Calculations on MgZnPI(112̄0) surface (P3m1) (6.4 Å film) with PBEsol yield a surface energy γ of 0.37 J/m2.

With LDA, we obtain for the (110) surface of HfSiO4 (I41/amd) (9.4 Å film) a theoretical lowest direct bandgap of 4.168 eV.